Formula  Space group  Case  Theory  Remark  Result  measured
defect chalcopyrite cadmium thiogallate  -  -  r²SCAN  -  electronic permittivity by r2SCAN 5.40  electronic permittivity 6.2 (along c, 300 K)
BaCu2As2  I4/mmm  -  r²SCAN  -  density 6.61 g/cm³; energy above competing phases 7 meV/atom; cohesive energy 3.73 eV/atom; states at Fermi level 0.48 per eV per atom  -
Sr3H2Br4  P21/m  no spin  PBE  -  volume 27.4 Å³/atom  -
KCoF4  Cm  -  r²SCAN  -  formation energy -2.50 eV/atom  -
Cs4Ni3F10  Cmce  -  r2SCAN+U  -  magnetic moment 0.00 μB/atom  -
AgMnF3  R-3  -  r2SCAN+U  the magnetic order is undecided  magnetic moment 1.00 μB/atom  -
potassium hexachlororhenate(IV) (K2ReCl6)  P4/mnc  -  r2SCAN+rVV10  -  largest atomic moment 1.82 μB; magnetisation 0.00 T; lead of parallel spins over the best other order -15 meV per magnetic atom  K2ReCl6 (Fm-3m): ordered moment 2.6 μB (for Re, 4.2 K)
Mg3CdS4  P63mc  -  HSE06  -  magnetic moment 0.00 μB/atom  -
TaVRe2  Fm-3m  -  r²SCAN  -  formation energy -0.41 eV/atom  -
BaHgCdBi2  Pnma  -  r²SCAN  -  formation energy -0.50 eV/atom  -
vacancy-ordered double perovskite cesium hexachlororuthenate  -  -  PBE  -  density 3.28 g/cm³; energy above competing phases -70 meV/atom; cohesive energy 3.17 eV/atom; states at Fermi level 1.20 per eV per atom  -
Ni2HfS4  C2/m  -  r2SCAN+rVV10  -  magnetic moment 0.00 μB/atom  -
NiIr3AlSi3  P21  no spin  r²SCAN  -  volume 13.0 Å³/atom  -
SrMgMn2Ge2  P4/nmm  -  a study of an altermagnet's splitting in HSE06 (with r2SCAN's k-mesh correction)  from a coarse k-mesh  mean altermagnetic splitting in HSE06 0.101 eV  -
Ta3WC3  R3m  compare: mixture  LDA against the same mixture  -  energy in LDA above the mixture of its competing phases 23 meV per atom  -
La3Pd2Sn3  Cmcm  -  r²SCAN  -  magnetic moment 0.00 μB/atom  -
KInF4  Cmcm  -  r²SCAN  -  density 3.59 g/cm³; cohesive energy 4.05 eV/atom  -
RaBaCoF6  I4mm  -  r²SCAN  -  density 6.38 g/cm³; energy above competing phases 1 meV/atom; cohesive energy 5.01 eV/atom  -
Gd2Be2O4Te  C222  -  PBE  -  largest atomic moment 6.78 μB; magnetisation 0.00 T; lead of parallel spins over the best other order -4 meV per magnetic atom  -
CaAl2Si2  P-3m1  -  r²SCAN  -  formation energy -0.36 eV/atom  -
LuCuTe2  P21/m  -  HSE06  -  calculated least direct gap 1.26 eV  -
KB2AsO6  Cc  -  HSE06  -  magnetic moment 0.00 μB/atom  -
AcSCl  F-43m  -  HSE06  -  calculated band gap 4.73 eV  -
BiFeO4  P21212  -  r2SCAN+U  -  magnetic moment 0.00 μB/atom  -
NaMoN2  R3m  -  r²SCAN  -  volume 11.1 Å³/atom  -
U3Fe5Ge2  P4/mmm  -  r²SCAN  -  formation energy 0.04 eV/atom  -
Ba2Mn2CuAlP4  P-4m2  -  r²SCAN  -  magnetic moment 0.00 μB/atom  -
Sc5FeSb3  P63/mcm  -  r²SCAN  -  formation energy -0.74 eV/atom  -
anti-CdI2-type dititanium oxide  -  -  PBE  -  formation energy -1.80 eV/atom  -
Cs2Rb2OBr2  I4/mmm  -  a learned potential, Reuss's bound at 300 K, on a structure that the potential relaxed and DFT didn't  -  Reuss bulk modulus at 300 K by a learned potential 13.3 GPa  -
NH4CoCl3  P63  -  r2SCAN+rVV10  -  lead of parallel spins over the best other order -63 meV per magnetic atom  -
Cs2AgCl4  I4/mmm  -  HSEsol  -  magnetic moment 0.14 μB/atom  -